Calculated properties

trigonal Cd2 S3 Se1 Zn2 in P3m1
functional: HSE06@PBE
computed bandgap energy: 2.03 eV